r2SCAN predicts that interstitial Ru at the 90° Shockley partial in silicon [Fd-3m] (Burgers vector 1/6⟨112⟩, line along ⟨110⟩, glide plane (111), core structure: glide set, with the double-period reconstruction, one defect per 15.4 Å of line) (remark: not checked against measurements) has a (0/-1) transition level above the bulk valence band maximum for the defect at the dislocation core of 0.54 eV and an ε(0/-1) − E_VBM in the bulk of 0.77 eV.